Simulation summary

Crystal & Space group & Theory & Volume [Å³ per atom] \\
\hline
strontium thulium bismuth oxide (Sr$_2$TmBiO$_6$) & P2$_1$/c & r2SCAN meta-GGA & 14.6 \\
ScZn$_{11}$Al intermetallic & Imm2 & r2SCAN meta-GGA & 14.8 \\